Calculated properties

formula  symmetry  case  method  remark  relaxation volume ΔV_rel [Å^3]
Ta2AlC  P6_3/mmc  Cl_i diffusion, at the highest saddle for diffusion in three dimensions, Cl next to 3 Ta, host C displaced off the lattice sites  r²SCAN  rough, from a coarse k-mesh  22.6